Computed values

r2SCAN+U+rVV10 predicts that CoMoTeO₆ [P2₁2₁2] has an isochoric specific heat capacity (298 K) of 0.451 J g⁻¹ K⁻¹. PBEsol+U predicts that Sr₂LaRhO₆ [P2₁/c] has a static dielectric constant of 31. r2SCAN+U gives MnGaIrO₆ [C2/c] (evaluated at temperature T = 300 K) a wavenumber below which vibrational modes carry 50% of the heat current of 72 cm⁻¹ and a wavenumber below which vibrational modes carry 90% of the heat current of 153 cm⁻¹. r2SCAN predicts that AgGaO₂ [I4̄2d] has an Ag-projected ⟨ωph⟩ of 71 cm⁻¹, a Ga-projected ⟨ωph⟩ of 244 cm⁻¹ and an O-projected ⟨ωph⟩ of 441 cm⁻¹. r2SCAN predicts that Zr5Sn3N [P63/mcm] has a ħω_p,a of 2.1 eV and a c-axis plasma frequency of 3.1 eV. r2SCAN+U predicts that Bi₃CoO₇ [Ama2] (evaluated at temperature T = 600 K) has an a-axis lattice thermal conductivity of 1.7 W/(m K), a b-axis lattice thermal conductivity of 1.3 W/(m K) and a κL,c of 1.1 W/(m K). r2SCAN+SOC predicts that holes in tugtupite (Na₄BeAlSi₄O₁₂Cl) (remark: The holes are so heavy that they may hop rather than move in bands, which the calculation assumes) has a largest ratio of power factor to scattering time at room temperature of 4.0 ×10¹⁰ W/(m K² s), a largest ratio of power factor to scattering time at 600 K of 2.9 ×10¹⁰ W/(m K² s) and a largest ratio of power factor to scattering time at 900 K of 2.5 ×10¹⁰ W/(m K² s). HSE06+SOC gives negative charge carriers (e⁻) in In₄GeSb₂Te [I4̄2m] a Seebeck coefficient S at T = 900 K and doping concentration 1e+18 cm⁻³ of -142 μV/K and a Seebeck coefficient S at T = 900 K and doping concentration 1e+19 cm⁻³ of -114 μV/K. r2SCAN+U gives La₂NiSnO₆ [P2₁/c] a vibrational free energy at 50 K of 56 meV/atom, a vibrational free energy at 100 K of 54 meV/atom, a vibrational free energy at 200 K of 44 meV/atom, a vibrational free energy at 298 K of 24 meV/atom, a vibrational free energy at 600 K of -72 meV/atom and a vibrational free energy at 1000 K of -257 meV/atom. r2SCAN+SOC gives Hg₂ZnSe₃ [Cc] (remark: The undoped crystal's own electrons and holes change the coefficient by 10 μV/K or more up to 10¹⁹ per cm³ at 300 K, up to 10²⁰ at 600 K and up to 10²⁰ at 900 K, and the second set's often at heavier doping and lower temperature too. Those values, of which some even have their sign reversed, hang on the gap, and on giving electrons and holes the same relaxation time. r2SCAN usually makes a gap too narrow. HSE06 gives these bands a gap of 0.47 eV) a largest principal value of the undoped σ/τ tensor at room temperature of 0.42 ×10¹⁸ per Ω m s, a largest principal value of the undoped σ/τ tensor at 600 K of 1.1 ×10¹⁸ per Ω m s, a largest principal value of the undoped σ/τ tensor at 900 K of 2.2 ×10¹⁸ per Ω m s, an undoped σ/τ along the second-best conducting axis at room temperature of 0.37 ×10¹⁸ per Ω m s, an undoped σ/τ along the second-best conducting axis at 600 K of 1.0 ×10¹⁸ per Ω m s and an undoped σ/τ along the second-best conducting axis at 900 K of 2.1 ×10¹⁸ per Ω m s. r2SCAN predicts that CuMg(SeO₃)₂ [C2/m] (evaluated at temperature T = 300 K) has a cubic anharmonic force as a percentage of the harmonic force at classical thermal displacements of 16, a percent 4-phonon contribution to τ⁻¹ of heat-carrying phonons of 7 and a coherences' conductivity κC as a percentage of total lattice thermal conductivity of 3. r2SCAN+U gives Ca₂AlMoO₆ [P2₁/c] a magnetic moment per atom of 0.1 μB/atom.